Simulation summary

We ran r²SCAN on RuPt3 (Imm2, No. 44) (remark: doubtful: it includes the strain energy of another functional's geometry) and found that its mixing energy relative to Ru and Pt in the P63/mmc structure is 63.66 meV per atom.

When Ru3Pt (Imm2, No. 44) is calculated with PBEsol (remark: doubtful), the mixing energy relative to Ru and Pt in the P63/mmc structure is 39.22 meV per atom.